Task: estimate the DFT-LDA result for monoclinic Sr2HfZrS5O [Cm].
Answer: electron band mass 0.32 mₑ

Q: What does DFT-LDA give for a (11-20) slab of hexagonal CoAg [P-6m2] (film thickness 5.4 Å)?
A: The E_vac − E_F is 4.61 eV.

Task: estimate the DFT (PBEsol) result for a (110) slab of tetragonal Ru2PtNi [P4mm] (film thickness 7.6 Å).
Answer: E_vac − E_F 5.21 eV

Task: estimate the DFT (PBEsol) result for monoclinic Ni3Ga4 [C2/m].
Answer: density of states within about 0.2 eV of the Fermi energy 0.464 states/eV per atom

Task: estimate the DFT (PBE) result for a (100) slab of orthorhombic Co2NiSi6 [Immm] (film thickness 7.6 Å).
Answer: E_vac − E_F 4.98 eV

Q: What does PBE+D3(BJ) give for the v_Se (q = 0) defect (site 3 of 3) in trigonal MoVSSe3 [P3m1] (24-atom supercell)?
A: The mean outward displacement of first-shell atoms from the defect site is -0.044 Å and the largest displacement of a host atom is 0.055 Å.

Q: What does r2SCAN+rVV10 give for Sn substituting for Ga in zinc-blende GaSb [F-43m] (1 in 16) (remark: doubtful: it includes the strain energy of another functional's geometry)?
A: The substitutional energy is 1.14 eV.

Task: estimate the BLYP result for the In_Al (q = 0) defect in trigonal InGa2Al3P6 [P31m] (36-atom supercell).
Answer: calculated maximum bandgap in the neighbourhood of the Fermi energy 1.601 eV and calculated gap between the highest occupied and lowest unoccupied levels 1.601 eV

Q: What does HSE06@PBE give for a (11-20)-oriented slab of GaP (~8 Å thick, outermost P replaced by N)?
A: The E_vac − E_VBM is 5.77 eV.

Q: What does PET-OMat-S (machine-learned potential) give for the Ta_Nb defect in rhombohedral NbWS4 [R3m] (substituted fraction x = 1/4) (remark: doubtful: it includes the strain energy of another functional's geometry)?
A: The substitutional energy is -0.13 eV.

Task: estimate the DFT (PBEsol) result for a (11-20) slab of rhombohedral ordered Ga0.5Al0.5P [R3m] (film thickness 7.8 Å).
Answer: E_vac − E_VBM 5.61 eV

Task: estimate the PET-MAD-S 1.6 (machine-learned potential) result for a (110) slab of zinc-blende CdS [F-43m] (film thickness 10.3 Å).
Answer: E_surf 0.46 J/m²